Task: estimate the r2SCAN+rVV10 result for Sr₃As₁₁P₃ (P2₁) (remark: without LO-TO splitting).
Answer: maximum zone-center phonon frequency (no LO-TO splitting) 359 cm⁻¹